CaLu2O4 (#62)
functional: r²SCAN
nearest-neighbour bond length d(Lu–O): 2.14 Å
nearest-neighbour bond length d(Ca–O): 2.47 Å

PbNbS2 (P63/mmc)
functional: r²SCAN
nearest-neighbour bond length d(Nb–S): 2.48 Å
nearest-neighbour bond length d(Pb–S): 2.93 Å

Cs2UTe3 (#12)
functional: r2SCAN+rVV10
nearest-neighbour bond length d(U–Te): 3.10 Å
nearest-neighbour bond length d(Cs–Te): 3.58 Å

trivanadium heptoxide (V3O7) (#15)
functional: r2SCAN+U
nearest-neighbour bond length d(V–O): 1.57 Å

Mg3Al2Si3O12 garnet
functional: r²SCAN
nearest-neighbour bond length d(Si–O): 1.63 Å
nearest-neighbour bond length d(Al–O): 1.89 Å
nearest-neighbour bond length d(Mg–O): 2.20 Å

LuNi2B2C (I4/mmm)
functional: r²SCAN
nearest-neighbour bond length d(B–C): 1.49 Å
nearest-neighbour bond length d(Ni–B): 2.07 Å
nearest-neighbour bond length d(Lu–C): 2.43 Å

CaMnGe2O6 (#15)
functional: r2SCAN+U
nearest-neighbour bond length d(Ge–O): 1.71 Å
nearest-neighbour bond length d(Mn–O): 2.12 Å
nearest-neighbour bond length d(Ca–O): 2.34 Å

LiH3As2O7 (C2/m)
functional: r²SCAN
nearest-neighbour bond length d(H–O): 0.98 Å
nearest-neighbour bond length d(As–O): 1.63 Å
nearest-neighbour bond length d(Li–O): 1.98 Å

InAlSe2 (#140)
functional: r2SCAN+rVV10
nearest-neighbour bond length d(Al–Se): 2.39 Å
shortest In–In bond length: 3.00 Å

Ba2ZnOsO6 (#225)
functional: r²SCAN
nearest-neighbour bond length d(Os–O): 1.93 Å
nearest-neighbour bond length d(Zn–O): 2.11 Å
nearest-neighbour bond length d(Ba–O): 2.86 Å

K2ZnSi2O6 (#20)
functional: r²SCAN
nearest-neighbour bond length d(Si–O): 1.61 Å
nearest-neighbour bond length d(Zn–O): 1.92 Å
nearest-neighbour bond length d(K–O): 2.73 Å

lithium peroxide (Li2O2) (#189)
functional: r²SCAN
shortest O–O bond length: 1.50 Å
nearest-neighbour bond length d(Li–O): 1.98 Å

K2FeF5 (#12)
functional: r2SCAN+U
nearest-neighbour bond length d(Fe–F): 1.90 Å
nearest-neighbour bond length d(K–F): 2.62 Å

ScSb3S6 (P21/m)
functional: r2SCAN+rVV10
nearest-neighbour bond length d(Sb–S): 2.45 Å
nearest-neighbour bond length d(Sc–S): 2.67 Å

C6H12Li2O12S2 (P-1)
functional: r2SCAN+rVV10
nearest-neighbour bond length d(H–O): 0.97 Å
nearest-neighbour bond length d(H–C): 1.08 Å
nearest-neighbour bond length d(C–O): 1.36 Å
shortest C–C bond length: 1.39 Å
nearest-neighbour bond length d(O–S): 1.46 Å
nearest-neighbour bond length d(Li–O): 1.96 Å

Cu2ZnGeSe4 (I-4)
functional: r²SCAN
nearest-neighbour bond length d(Cu–Se): 2.39 Å
nearest-neighbour bond length d(Ge–Se): 2.41 Å
nearest-neighbour bond length d(Zn–Se): 2.45 Å